Simulation summary

Crystal  System  Functional  Remark  Activation energy relative to the separately adsorbed reactants [eV]
acac* + N2H4* → Hacac* + NH2NH* on Mo(321)  Hacac: acetylacetone (enol), acac: acetylacetonate  r2SCAN+rVV10//rev-vdW-DF2  the same calculation in rev-vdW-DF2 missed its lab check  1.34
CH3C(C)C(C)CH2* + O* → CH2C(C)C(C)CH2* + OH* on Ru(10-15)  -  optB88-vdW//rev-vdW-DF2  the same calculation in rev-vdW-DF2 missed its lab check  1.56